{"compound": "tetragonal Au3Pd12Sb", "space_group": "P4/mmm", "method": "r²SCAN", "net μ_spin (SOC) [μB per formula unit]": 1.29}
{"compound": "Sc5Rh2In4", "space_group": "Pbam", "method": "r²SCAN", "stiffness matrix element C44 [GPa]": 52.6, "stiffness matrix element C55 [GPa]": 59.5, "stiffness matrix element C66 [GPa]": 47.6}
{"compound": "triclinic C10H12Br4Cl2CuN2O", "space_group": "P-1", "method": "r2SCAN+rVV10", "H–O nearest-neighbor distance [Å]": 0.97, "N–H nearest-neighbor distance [Å]": 1.03, "H–C nearest-neighbor distance [Å]": 1.08, "distance between nearest carbon atoms [Å]": 1.38, "C–Cl nearest-neighbor distance [Å]": 1.71, "Cu–Br nearest-neighbor distance [Å]": 2.36}
{"compound": "tetragonal NiMgY2", "space_group": "P4/mmm", "method": "r²SCAN", "ΔHf [eV/atom]": -0.21}
{"compound": "Rb3Ce2BiSe6", "space_group": "C2/m", "method": "r2SCAN+rVV10", "Rb 4p electron count per atom (filled states)": 6.0, "normalized first moment of the occupied Rb 4p projected density of states about the VBM [eV]": -11.73, "Ce 5d electron count per atom (filled states)": 1.7, "Ce 4f electron count per atom (filled states)": 1.2, "normalized first moment of the occupied Ce 4f projected density of states about the VBM [eV]": -0.23, "Bi 6s electron count per atom (filled states)": 2.0}
{"compound": "LiRaAs", "space_group": "P63/mmc", "method": "r2SCAN+rVV10", "me* in the ab plane [m₀]": 0.36, "me*[001] [m₀]": 0.097}
{"compound": "trigonal Ga2Pd2MgLa", "space_group": "P-3m1", "method": "r²SCAN", "Pd–Ga nearest-neighbor distance [Å]": 2.58, "Mg–Pd nearest-neighbor distance [Å]": 2.73, "La–Ga nearest-neighbor distance [Å]": 3.22}
{"compound": "tetragonal Pt5FeAs", "space_group": "P4/mmm", "method": "r²SCAN", "shear modulus [GPa]": 74.8, "Young's modulus [GPa]": 201, "negative ratio of transverse to axial strain": 0.35, "density [g/cm^3]": 16.8, "bulk modulus −V(∂P/∂V) [GPa]": 217, "AU": 0.45}